Task: estimate the HSE06 result for F on O's site next to interstitial H in monoclinic ZrO2 (P21/c) (charge +1, spin 1/2, on the O site with 3 Zr at a mean 2.09 Å, about C1 symmetry, nucleus: Zr with 6 O at 2.11 to 2.21 Å and 1 F at 2.23 Å, with the most spin) (remark: hardly checked against measurements for such a metal; this charge is never the stable one; much of the isotropic part may be the PAW potential's error; the isotropic part is numerically unsure by about 3 MHz; the orbital term is left out, and may be large; the isotropic part lacks core polarization).
Answer: principal ⁹¹Zr hyperfine value (smallest in size) 39.6 MHz, principal ⁹¹Zr hyperfine value (middle in size) 73.0 MHz and principal ⁹¹Zr hyperfine value (largest in size) 88.5 MHz

Task: estimate the HSE06 result for a vacancy of O next to a vacancy of Zr in HfZrO4 (Pc) (polar orthorhombic phase, Hf and Zr in alternate (001) planes, charge -1, spin 1/2, on the O site with 1 Hf and 2 Zr at a mean 2.11 Å, about C1 symmetry, nucleus: Zr with 7 O at 2.07 to 2.27 Å, 3.79 Å from the atom with the most spin) (remark: this charge is never the stable one; the isotropic part is numerically unsure by about 3 MHz; the isotropic part lacks core polarization).
Answer: principal ⁹¹Zr hyperfine value (smallest in size) 0.62 MHz, principal ⁹¹Zr hyperfine value (middle in size) 4.31 MHz and principal ⁹¹Zr hyperfine value (largest in size) 4.46 MHz